Calculated properties

Within vdW-DF-cx, trigonal Sb4 Se4 Sr1 [P-3m1] is found to have an average volume per atom of 28.3 Å³ per atom.
rhombohedral Cl2 Pt1 Sn1 Te2 [R-3m] was studied in r2SCAN+rVV10, where its magnetic moment equals 0.00 μ_B/atom.
hexagonal Ge3 Pd1 Sc2 [P6_3/mmc] was studied in r²SCAN, where its magnetic moment equals 0.00 μ_B/atom.
Within HSE06+D3, RaGeAs2 [I-42d] is found to have a computed minimum vertical gap between the valence and conduction bands of 0.93 eV, a computed Eg^SOC of 0.55 eV, a volumetric mass density of 6.68 g/cm3 and an E_hull (compound itself excluded from the hull) of 42 meV atom⁻¹.